{"formula": "Sr2CuAl", "sg": "R3m", "xc": "r2SCAN+rVV10", "average volume per atom [Å³/atom]": 34}
{"formula": "CaZrxRh1−xO3 (x = 0.5)", "sg": "Pnma, No. 62", "case": "random alloy", "xc": "r2SCAN", "average volume per atom [Å³/atom]": 12}